First-principles data

crystal & space group & functional & remark & result \\
\hline
LiZrIrPb & F$\bar{4}$3m, #216 & GGA-PBEsol & doubtful: two programs disagree under PBEsol & conduction-band effective mass 2.79 m0 \\
Cs$_2$PbZn$_2$Se$_3$S & Cm, #8 & PBEsol+D3(BJ) & doubtful: it includes the strain energy of another functional's geometry & formation enthalpy -0.86 eV per atom \\
Zr3Ir6Fe2Co & C2/m & HSE06 & doubtful: the cell isn't fully relaxed & formation enthalpy -0.73 eV per atom \\
Y$_2$S$_2$Te & P$\bar{3}$m1, #164 & MACE-MPA-0 (machine-learned potential) & without LO-TO splitting & ω$_{max}$(Γ) 262 cm^-1 \\